First-principles data

r2SCAN run on CrCoSi2 (space group P21, monoclinic), (001) slab, film thickness 9.0 Å finished: work function = 3.93 eV
PBE+D3(BJ) run on TaMoS4 (space group Pmmn), sheet, 1 layer finished: work function = 5.89 eV
PW91 run on tetragonal Cu3Ba2YO6, (101) slab, film thickness 3.7 Å finished: work function = 4.06 eV
LDA run on PtZrSi2 (space group Pmn21, orthorhombic), (100) slab, film thickness 8.1 Å finished: work function = 4.37 eV
PBE+D3(BJ) run on WTaSe4 (space group C2/m, monoclinic), isolated sheet, number of layers: 2 finished: work function = 5.32 eV
PBE run on Mo3B2 (space group P4/mbm, tetragonal), (100) slab, film thickness 12.1 Å finished: work function = 4.43 eV
r2SCAN run on NiCo2Si6 (space group P-3m1), (11-20) surface, 5.6 Å film finished: work function = 4.92 eV
PBEsol run on rock-salt TiN (space group Fm-3m), (110) surface, 9.0 Å film finished: work function = 3.16 eV; vs experimental value: TiN (Fm-3m): work function 3.74 eV